Calculated properties

1. aqueous conversion of [Ni(NH3)3(H2O)3]³⁺ (octahedral, doublet) to [Ni(NH3)3(H2O)3]³⁺ (octahedral, quartet): PBE0-D3(BJ)/SMD//B3LYP-D4 with no outer waters (remark: not checked against measurements) standard Gibbs energy change at 25 °C 89.2 kJ mol⁻¹
2. aqueous conversion of [TeO(C3H3O4)2(OH)3]⁻ (octahedral, singlet, ligand bound by 2 carboxyl O, protonated at carboxyl O ×2) to [Te(C3H2O4)(C3H3O4)(OH)4]⁻ (octahedral, singlet, ligand bound by 2 carboxyl O, protonated at carboxyl O), balanced by liquid water; ligand, in any protonation state: malonate: PBE0-D3(BJ)/SMD//B3LYP-D4 with no outer waters (remark: not checked against measurements) standard Gibbs energy change at 25 °C 14.2 kJ mol⁻¹
3. aqueous conversion of [Fe(C3H2O4)3]³⁻ (octahedral, sextet, ligand bound by 6 carboxyl O) to [Fe(C3H2O4)3(H2O)]³⁻ (octahedral, sextet, ligand bound by 5 carboxyl O), balanced by liquid water; ligand, in any protonation state: malonate: ωB97M-V/SMD//B3LYP-D4 with no outer waters (remark: not checked against measurements) standard Gibbs energy change at 25 °C 33.4 kJ mol⁻¹
4. the aqueous conversion of [Mg(C6H5O2)(H2O)4]⁺ (octahedral, singlet, ligand bound by 1 phenolic O and 1 phenolic OH, protonated at coordinated phenolic O) to [Mg(C6H5O2)(H2O)3]⁺ (trigonal bipyramidal, singlet, ligand bound by 1 phenolic O and 1 phenolic OH, protonated at coordinated phenolic O), balanced by liquid water; ligand, in any protonation state: catecholate: r²SCAN-D4/SMD//B3LYP-D4 with no outer waters (remark: not checked against measurements) standard Gibbs energy change at 25 °C 17.6 kJ mol⁻¹
5. aqueous conversion of [WCl2(OH)2(H2O)2] (octahedral, triplet) to [WOCl2(H2O)3] (octahedral, singlet), stoichiometry completed with H₂O(l): r²SCAN-D4/SMD//B3LYP-D4 with no outer waters (remark: not checked against measurements) standard Gibbs energy change at 25 °C 48.8 kJ mol⁻¹
6. aqueous conversion of [NbO(C2H3O2)(OH)2(H2O)2] (distorted octahedral, singlet, ligand bound by 1 carboxyl O) to [NbO(C2H3O2)(OH)2(H2O)] (octahedral, singlet, ligand bound by 2 carboxyl O), balanced by liquid water; ligand, in any protonation state: acetate: LC-ωPBE-D3(BJ)/SMD//B3LYP-D4 with no outer waters (remark: not checked against measurements) standard Gibbs energy change at 25 °C -7.3 kJ mol⁻¹
7. the aqueous conversion of [Ce(C5H7O2)2(H2O)4]⁺ (square antiprismatic, doublet, ligand bound by 4 carbonyl O) to [Ce(C5H7O2)2(H2O)5]⁺ (capped square antiprismatic, doublet, ligand bound by 4 carbonyl O), balanced by liquid water; ligand, in any protonation state: acetylacetonate: r²SCAN-D4/SMD//B3LYP-D4 with no outer waters (remark: not checked against measurements; Ce's f orbital was held fixed, which can move it by several kJ/mol) standard Gibbs energy change at 25 °C 0.7 kJ mol⁻¹
8. aqueous conversion of [Hf(C6H4NO2)(OH)3(H2O)2] (capped octahedral, singlet, ligand bound by 1 carboxyl O and 1 ring N) to [Hf(C6H4NO2)(OH)3(H2O)] (octahedral, singlet, ligand bound by 1 carboxyl O and 1 ring N), balanced by liquid water; ligand, in any protonation state: picolinate: r²SCAN-D4/SMD//B3LYP-D4 with no outer waters (remark: not checked against measurements) standard Gibbs energy change at 25 °C -16.8 kJ mol⁻¹
9. aqueous conversion of [Ce(C2H4NO2)(H2O)6]²⁺ (dodecahedral, doublet, ligand bound by 1 O on N and 1 carbonyl O, protonated at amide N) to [Ce(C2H4NO2)(H2O)8]²⁺ (tricapped trigonal prismatic, doublet, ligand bound by 1 carbonyl O, protonated at amide N), balanced by liquid water; ligand, in any protonation state: acetohydroxamate: r²SCAN-D4/SMD//B3LYP-D4 with no outer waters (remark: not checked against measurements; Ce's f orbital was held fixed, which can move it by several kJ/mol) standard Gibbs energy change at 25 °C 20.4 kJ mol⁻¹
10. aqueous conversion of [Ti(NH3)(H2O)6]⁴⁺ (capped trigonal prismatic, singlet) to [Ti(NH3)(H2O)7]⁴⁺ (square antiprismatic, singlet), stoichiometry completed with H₂O(l): ωB97M-V/SMD//B3LYP-D4 with 12 explicit outer waters and a learned potential's vibrations (remark: not checked against measurements; unsure by about 10 kJ/mol) standard Gibbs energy change at 25 °C 22.0 kJ mol⁻¹
11. aqueous conversion of [Ti(C2H3O2)(H2O)5]²⁺ (pentagonal bipyramidal, doublet, ligand bound by 2 carboxyl O) to [Ti(C2H4O2)(OH)(H2O)4]²⁺ (octahedral, doublet, ligand bound by 1 carboxyl O, protonated at carboxyl O), balanced by liquid water; ligand, in any protonation state: acetate: r²SCAN-D4/SMD//B3LYP-D4 with no outer waters (remark: not checked against measurements) standard Gibbs energy change at 25 °C 19.1 kJ mol⁻¹
12. aqueous conversion of [Te(H3SiO4)(OH)3] (seesaw, singlet, ligand bound by 1 O, protonated at O ×3) to [TeO(H3SiO4)(OH)(H2O)2] (square pyramidal, singlet, ligand bound by 1 O, protonated at O ×3), balanced by liquid water; ligand, in any protonation state: silicate: ωB97M-V/SMD//B3LYP-D4 with no outer waters (remark: not checked against measurements) standard Gibbs energy change at 25 °C 17.0 kJ mol⁻¹